First-principles data

| compound | space group | system | method | remark | result | experimental value |
|---|---|---|---|---|---|---|
| trigonal In3PAsSb | P3m1 | - | MACE-MPA-0 (machine-learned potential) | - | formation enthalpy -0.16 eV atom⁻¹ | - |
| hexagonal NbS(11-20) slab | P-6m2 | slab thickness = 4.9 Å | PBEsol | - | electron work function 3.97 eV | - |
| trigonal TiMo3S4Te4 | P3m1 | neutral Te vacancy defect (site 1 of 4), supercell size: 36 atoms, reference: pure elements | PBE | doubtful: it includes the strain energy of another functional's geometry | ΔE_f 0.19 eV | - |
| Ca6N2SbAs | Fm-3m | - | PBEsol | - | mixing energy relative to Ca3NSb and Ca3NAs in the Pm-3m structure 4.479 meV per atom | - |
| monoclinic ordered Sc0.5In0.5N | C2/m | - | PBE | - | unit-cell parameter a 10.80 Å; length of lattice vector b 3.264 Å; lattice parameter c 5.630 Å; theoretical density 6.364 g/cm3; average distance from each atom to its closest neighbor 2.276 Å; conventional unit cell angle β 99.22 ° | - |
| rhombohedral ordered In0.5Ga1.5O3 | R3 | - | PET-MAD-S 1.6+D3(BJ) (machine-learned potential) | - | volume per atom 10.3 Å3/atom | - |
| rhombohedral AgLiCl2(10-10) slab | R-3m | slab thickness = 8.6 Å | LDA | doubtful: it includes the strain energy of another functional's geometry | γ_surf 0.35 J/m2 | - |
| orthorhombic GeZrO4(100) slab | Cmmm | slab thickness = 9.8 Å | PBEsol | - | γ_surf 1.00 J/m2 | - |
| orthorhombic Fe2CoNi(110) slab | Pmmm | slab thickness = 6.1 Å | LDA | - | electron work function 4.98 eV | - |
| orthorhombic FeCoPd2 | Pmmm | - | PBE | - | unit-cell parameter a 2.682 Å; length of lattice vector b 3.770 Å; lattice parameter c 5.389 Å; theoretical density 9.985 g/cm3; average distance from each atom to its closest neighbor 2.671 Å; shortest interatomic distance 2.667 Å | - |
| alpha-Zr | P63/mmc | substitutional Na, 1/36 substitution | PBEsol | - | DOS within ~0.4 eV of E_F 1.120 states/eV per atom | - |
| CaSO4 | F-43m | (110) surface, 6.0 Å film | PBEsol | - | electron affinity 1.95 eV | - |
| CSi4 | C2/m | neutral C-on-Si antisite (site 2 of 4), 30-atom cell | r2SCAN | - | average outward displacement of the defect's nearest neighbors -0.318 Å; max. displacement of host atoms 0.387 Å | - |
| tetragonal ordered Ge0.5Si0.5O2(001) slab | P-421m | slab thickness = 11.2 Å | PBEsol | - | γ_surf 2.65 J/m2 | - |
| monoclinic ZrSnS4 | P2/m | - | MACE-MPA-0 (machine-learned potential) | doubtful: it includes the strain energy of another functional's geometry | formation enthalpy -0.91 eV atom⁻¹ | - |
| AgSi4 | Fmmm | (100) surface, 7.4 Å film | PBEsol | - | γ_surf 0.41 J/m2 | - |
| rhombohedral GeSb2STe3 | R3m | - | rev-vdW-DF2 | - | unit-cell parameter a 4.180 Å; lattice parameter c 40.27 Å; theoretical density 5.978 g/cm3; average distance from each atom to its closest neighbor 2.896 Å; average layer-to-layer distance 13.42 Å | - |
| WN2 | Fd-3m | C substituting for N, 1 in 16 | PBE | doubtful | M_tot per cell 1 Bohr magnetons | - |
| InAl4GaAs6 | P3m1 | - | HSE06 | doubtful: it includes the strain energy of another functional's geometry | mixing energy relative to InGa5As6 and InAl5As6 in the P3m1 structure 0.312 meV per atom | - |
| monoclinic ordered NbAs0.5P0.5 | Pc | substitutional Ti impurity at the Nb site (site 2 of 2), 1/16 substitution | r2SCAN | - | unit-cell parameter a 4.804 Å; length of lattice vector b 4.803 Å; lattice parameter c 6.272 Å; average bond length at the dopant site (6 nearest neighbors) 2.570 Å; volumetric strain based on volume per atom -0.161 % | - |
| trigonal SnSi2Ge3 | P3m1 | neutral Si antisite on the Ge site (next to 4 Si), periodic cell with 24 atoms | r2SCAN | - | DOS within ~0.4 eV of E_F 0.058 states/eV per atom | - |
| cubic C | Fd-3m | neutral lattice vacancy, supercell size: 54 atoms, reference: pure elements | PBEsol | - | ΔE_f 6.23 eV | C (graphite, P63/mmc): vacancy formation energy 7 eV |
| trigonal CdZn5O6 | P3m1 | neutral interstitial Li atom, supercell size: 36 atoms, reference: pure elements | PBEsol+D3(BJ) | doubtful: it includes the strain energy of another functional's geometry | ΔE_f -1.84 eV | - |
| FeMoAs2 | Pmn21 | - | PBE | - | net spin moment 0.51 μ_B/atom | - |